DFT results

- antifluorite Ir2P: LAK (remark: not checked against measurements; the lattice has imaginary phonons at 295 K in one or more functionals) specific Sharvin conductance, (001) plane 0.795 ×10¹⁵ S/m², specific Sharvin conductance, (110) plane 0.825 ×10¹⁵ S/m², specific Sharvin conductance, (111) plane 0.846 ×10¹⁵ S/m², ballistic conductance per area, mean over all planes 0.820 ×10¹⁵ S/m²
- GaPt5P (P4/mmm), r2SCAN-optimized geometry: DFT-PBEsol (remark: the lattice has imaginary phonons at 295 K in one or more functionals) specific Sharvin conductance, (001) plane 0.210 ×10¹⁵ S/m², specific Sharvin conductance, (100) plane 0.184 ×10¹⁵ S/m², specific Sharvin conductance, (110) plane 0.190 ×10¹⁵ S/m², specific Sharvin conductance, (101) plane 0.200 ×10¹⁵ S/m², specific Sharvin conductance, (111) plane 0.196 ×10¹⁵ S/m²